First-principles data

According to HSE06, N on O's site next to interstitial Li in monoclinic HfO2 (P21/c) (charge +1, spin 1/2, on the O site with 3 Hf at a mean 2.08 Å, about C1 symmetry, nucleus: O with 3 Hf at 2.07 to 2.15 Å and 1 Li at 2.27 Å, 2.67 Å from the atom with the most spin) (remark: this charge is never the stable one) has a ¹⁷O principal hyperfine coupling constant (smallest in magnitude) of -7.80 MHz, a ¹⁷O A-tensor eigenvalue of intermediate magnitude of -7.99 MHz, a largest-magnitude principal value of the ¹⁷O hyperfine tensor of -27.4 MHz and a core spin-polarisation contribution to A_iso(¹⁷O) of 5.20 MHz. According to HSE06, C on O's site next to a vacancy of O in beta-Ga2O3 (C2/m) (charge -1, spin 1/2, on the O site with 3 Ga at a mean 1.91 Å and the O site with 4 Ga at a mean 2.01 Å, about Cs symmetry, nucleus: O with 3 Ga at 1.83 to 1.95 Å, 3.53 Å from the atom with the most spin, mean of 2 alike) (remark: this charge is never the stable one) has a ¹⁷O principal hyperfine coupling constant (smallest in magnitude) of -6.83 MHz, a ¹⁷O A-tensor eigenvalue of intermediate magnitude of -6.96 MHz, a largest-magnitude principal value of the ¹⁷O hyperfine tensor of -11.2 MHz and a core spin-polarisation contribution to A_iso(¹⁷O) of 0.81 MHz. According to HSE06, the complex formed by germanium replacing yttrium and nitrogen replacing oxygen in cubic yttria (charge +1, spin 1/2, on the Y site with 6 O at a mean 2.28 Å, about C1 symmetry, nucleus: O with 4 Y at 2.19 to 2.31 Å, 4.69 Å from the atom with the most spin) has a ¹⁷O principal hyperfine coupling constant (smallest in magnitude) of -1.72 MHz, a ¹⁷O A-tensor eigenvalue of intermediate magnitude of -1.88 MHz, a largest-magnitude principal value of the ¹⁷O hyperfine tensor of -5.45 MHz and a core spin-polarisation contribution to A_iso(¹⁷O) of 0.87 MHz. According to HSE06, N on O's site next to N on O's site in MgO (Fm-3m) (charge +3, spin 1/2, about C2v symmetry, nucleus: O with 6 Mg at 2.07 to 2.15 Å, 2.87 Å from the atom with the most spin, mean of 4 alike) has a ¹⁷O principal hyperfine coupling constant (smallest in magnitude) of -1.63 MHz, a ¹⁷O A-tensor eigenvalue of intermediate magnitude of -1.66 MHz, a largest-magnitude principal value of the ¹⁷O hyperfine tensor of -5.72 MHz and a core spin-polarisation contribution to A_iso(¹⁷O) of 0.87 MHz. According to HSE06, cobalt replacing silicon in disilicon dinitride oxide (Cmc2_1) (charge -1, spin 2, about C1 symmetry, nucleus: O with 1 Si at 1.59 Å and 1 Co at 1.79 Å, 1.79 Å from the atom with the most spin) has a ¹⁷O principal hyperfine coupling constant (smallest in magnitude) of -16.1 MHz, a ¹⁷O A-tensor eigenvalue of intermediate magnitude of -18.5 MHz, a largest-magnitude principal value of the ¹⁷O hyperfine tensor of -25.7 MHz and a core spin-polarisation contribution to A_iso(¹⁷O) of 6.23 MHz. At the HSE06 level, the complex formed by manganese replacing gallium and oxygen replacing nitrogen in gallium(III) nitride (charge +1, spin 2, about Cs symmetry, nucleus: O with 3 Ga at 1.99 to 2.00 Å and 1 Mn at 2.15 Å, part of the defect, 2.15 Å from the atom with the most spin) shows a ¹⁷O principal hyperfine coupling constant (smallest in magnitude) of -9.76 MHz, a ¹⁷O A-tensor eigenvalue of intermediate magnitude of -10.8 MHz, a largest-magnitude principal value of the ¹⁷O hyperfine tensor of -15.8 MHz and a core spin-polarisation contribution to A_iso(¹⁷O) of 1.69 MHz. At the HSE06 level, Al on Ti's site next to F on O's site in rutile TiO2 (P42/mnm) (charge -1, spin 1/2, about C1 symmetry, nucleus: O with 3 Ti at 1.88 to 2.04 Å, 2.04 Å from the atom with the most spin, mean of 2 alike) shows a ¹⁷O principal hyperfine coupling constant (smallest in magnitude) of 0.57 MHz, a ¹⁷O A-tensor eigenvalue of intermediate magnitude of 7.01 MHz, a largest-magnitude principal value of the ¹⁷O hyperfine tensor of 8.03 MHz and a core spin-polarisation contribution to A_iso(¹⁷O) of -0.87 MHz. According to HSE06, the complex formed by chlorine replacing oxygen and strontium replacing zirconium in monoclinic zirconium dioxide (P2_1/c) (charge -2, spin 1/2, on the O site with 3 Zr at a mean 2.09 Å, about C1 symmetry, nucleus: O with 4 Zr at 2.11 to 2.40 Å, 2.14 Å from the atom with the most spin) has a ¹⁷O principal hyperfine coupling constant (smallest in magnitude) of 6.64 MHz, a ¹⁷O A-tensor eigenvalue of intermediate magnitude of -9.13 MHz, a largest-magnitude principal value of the ¹⁷O hyperfine tensor of 10.1 MHz and a core spin-polarisation contribution to A_iso(¹⁷O) of 1.98 MHz. According to HSE06, nickel replacing hafnium in hafnon (hafnium orthosilicate) (charge -1, spin 3/2, about Cs symmetry, nucleus: O with 1 Si at 1.62 Å, 1 Hf at 2.10 Å and 1 Ni at 2.13 Å, 2.13 Å from the atom with the most spin, mean of 2 alike) has a ¹⁷O principal hyperfine coupling constant (smallest in magnitude) of -8.07 MHz, a ¹⁷O A-tensor eigenvalue of intermediate magnitude of -8.60 MHz, a largest-magnitude principal value of the ¹⁷O hyperfine tensor of -38.0 MHz and a core spin-polarisation contribution to A_iso(¹⁷O) of 7.63 MHz. According to HSE06, cadmium replacing germanium in tetragonal germania (charge 0, spin 1, about D2h symmetry, nucleus: O with 3 Ge at 1.87 to 1.91 Å, 4.44 Å from the atom with the most spin, mean of 8 alike) has a ¹⁷O principal hyperfine coupling constant (smallest in magnitude) of 0.64 MHz, a ¹⁷O A-tensor eigenvalue of intermediate magnitude of 0.78 MHz, a largest-magnitude principal value of the ¹⁷O hyperfine tensor of -4.67 MHz and a core spin-polarisation contribution to A_iso(¹⁷O) of 1.38 MHz. According to HSE06, Te on O's site in bixbyite In2O3 (Ia-3) (charge +1, spin 1/2, about C1 symmetry, nucleus: O with 4 In at 2.17 to 2.26 Å, 3.51 Å from the atom with the most spin) (remark: this charge is never the stable one) has a ¹⁷O principal hyperfine coupling constant (smallest in magnitude) of -26.4 MHz, a ¹⁷O A-tensor eigenvalue of intermediate magnitude of -27.0 MHz, a largest-magnitude principal value of the ¹⁷O hyperfine tensor of -43.8 MHz and a core spin-polarisation contribution to A_iso(¹⁷O) of 4.03 MHz. At the HSE06 level, Hf on Al's site next to Hf on Al's site in theta-Al2O3 (C2/m) (charge +1, spin 1/2, on the Al site with 6 O at a mean 1.93 Å and the Al site with 6 O at a mean 1.93 Å, about Cs symmetry, nucleus: O with 2 Al at 1.79 to 1.94 Å and 2 Hf at 2.15 to 2.16 Å, 2.15 Å from the atom with the most spin) shows a ¹⁷O principal hyperfine coupling constant (smallest in magnitude) of 5.20 MHz, a ¹⁷O A-tensor eigenvalue of intermediate magnitude of -6.32 MHz, a largest-magnitude principal value of the ¹⁷O hyperfine tensor of 8.28 MHz and a core spin-polarisation contribution to A_iso(¹⁷O) of 0.51 MHz.